Calculated properties

compound & case & functional & remark & result \\
\hline
TiSi2O6 in non-crystalline form & reaction Ti-O + H2O → Ti-OH + H-O of one molecule with one Ti-O bond, breaking one 1.75 Å bond, chosen for its low saddle-point energy, between an attacked Ti with 4 O ligands and a leaving O linking 2 Ti at an angle of 99° & r2SCAN+rVV10 & a learned potential made the glass; other bonds change too; the attacked bond doesn't fully break; counted from a lower form of the glass & zero-point energy correction to the transition-state energy relative to the free gas and the empty glass 0.01 eV; ZPE(products) − ZPE(free reactant molecule) − ZPE(empty glass) 0.08 eV \\
HfSiO4 in non-crystalline form & reaction Hf-O + HCl → Hf-Cl + H-O of one molecule with one Hf-O bond, one typical site with d(Hf–O) = 2.16 Å, CN(attacked Hf) = 7 O, CN(leaving O) = 1 Si + 2 Hf, angles at O = 91° and 137° to this bond & r2SCAN+rVV10 & a learned potential made the glass; rough, as the saddle's unstable mode wasn't resolved; the attacked bond doesn't fully break & zero-point energy correction to the transition-state energy relative to the free gas and the empty glass 0.04 eV \\